Calculated properties

Within rev-vdW-DF2, 3R-MoSSe (R3m, rhombohedral) is found to have a ΔHf of -0.85 eV/atom. A sheet of HfS2 (+3% biaxial strain in its plane) was studied in HSE06@PBE, where its E_vac − E_VBM equals 7.18 eV.